Simulation summary

We ran PBEsol ΔSCF on r²SCAN+rVV10 geometries on an I atom (bonded to Ti) of intact adsorbed TiI4 on a-Al₂O₃ with OH coverage of 7.2 nm⁻² (adsorbate coverage of 0.90 per nm²) (remark: its lab check passed, but had no case like this; one small patch, and a learned potential made the glass; the surface is metastable, as it has a lower form; partly dissociated, with a bond stretched by over 18%; a bond of the surface opens) and found that its core-level I 3d5/2 binding energy (from the vacuum level of the adsorbate-free surface, calibrated to one measured line) is 623.43 eV.